Computed values

AgPtCu2Al8 (space group C222) / DFT-PBE / mass density 5.564 g/cm3 / mean NN distance 2.597 Å / cell length a 5.069 Å / lattice parameter b 8.657 Å / lattice constant c 8.786 Å / avg. NN distance at the Ag site (10 neighbors) 2.663 Å
Fe2Mn2Ni5Pt (space group P4mm, #99), +1% uniaxial strain along [001] / DFT-PBE / density of states within about 0.2 eV of the Fermi energy 1.011 states/eV per atom / spin polarization ratio near the Fermi energy -40.57 % / maximum site-projected spin moment 3.345 μB / E(ε) − E(0) 0.403 meV atom⁻¹ / σ_uniaxial (tensile > 0) 0.912 GPa